Simulation summary

We ran PBEsol on Ga₃Al₂P₄Sb in R3m, No. 160 and found that its lowest zone-centre optic mode frequency (negative when imaginary) is 40.01 cm⁻¹. When BiNbO₄ in I4₁/a, No. 88 is calculated with PBEsol, the lowest zone-centre optic mode frequency (negative when imaginary) is 70.86 cm⁻¹, the average high-frequency dielectric constant is 6.468, the mean long-wavelength refractive index is 2.543 and the refractive index difference ne − no is -0.142. When VTiSiC₃ in P3m1, No. 156 (+3.6% shear, axes [112̄0] and [11̄00]) is calculated with r²SCAN, the lowest zone-centre optic mode frequency (negative when imaginary) is 106.2 cm⁻¹. When In2Al2PAs3 in R3m is calculated with HSE06, the lowest zone-centre optic mode frequency (negative when imaginary) is 46.39 cm⁻¹. When InAl₃N₃As in Pm, No. 6 (under 16 GPa) is calculated with HSE06, the lowest zone-centre optic mode frequency (negative when imaginary) is 73.24 cm⁻¹. We ran GFN1-xTB (tight binding) on Pb₄CdSe₅ in R3̄m, No. 166 and found that its lowest zone-centre optic mode frequency (negative when imaginary) is 39.84 cm⁻¹. When Cd₄SnS₅ in I4/mmm, No. 139 (under 0.5 GPa) is calculated with PBEsol, the lowest zone-centre optic mode frequency (negative when imaginary) is 40.46 cm⁻¹. We ran PBEsol on InGaAlSb₃ in Cc, No. 9 and found that its lowest zone-centre optic mode frequency (negative when imaginary) is 37.39 cm⁻¹. When InAl₂P₃ in I4̄m2, No. 119 (under 6 GPa) is calculated with r²SCAN, the lowest zone-centre optic mode frequency (negative when imaginary) is 84.20 cm⁻¹, the isotropic average of the lattice thermal conductivity tensor at 300 K is 34.33 W/m-K, the phonon thermal conductivity κph in the plane normal to c at 300 K is 40.50 W/m-K and the mean κ_lat of the monoisotopic crystal at T = 300 K is 34.41 W/m-K. When CaCuO2 in P4/mmm (+1.5% uniaxial strain along [110], other dimensions held) is calculated with PET-MAD-S 1.6 (machine-learned potential), the lowest zone-centre optic mode frequency (negative when imaginary) is 118.4 cm⁻¹. We ran PET-OMAD-S (machine-learned potential) on ZrPd₂Zn in P6₃/mmc, No. 194 and found that its lowest zone-centre optic mode frequency (negative when imaginary) is 69.46 cm⁻¹. When Zn₃BN₃ in P4/mmm, No. 123 is calculated with MACE-MPA-0 (machine-learned potential), the lowest zone-centre optic mode frequency (negative when imaginary) is 53.35 cm⁻¹.